Calculated properties

cubic Tl$_{3}$VSe$_{4}$ [#217], Cl on the Se site (Cl$_{\mathrm{Se}}$), 1 in 16
functional: GGA-PBEsol
theoretical largest eigenvalue gap in the neighborhood of the Fermi level: 1.282 eV
theoretical energy separation between the highest filled and lowest empty states: 0.000 eV

monoclinic Sr$_{2}$GeO$_{4}$ [#14], Pd on the Ge site (Pd$_{\mathrm{Ge}}$), 1 in 4
functional: MN12-SX
remark: doubtful
theoretical largest eigenvalue gap in the neighborhood of the Fermi level: 2.201 eV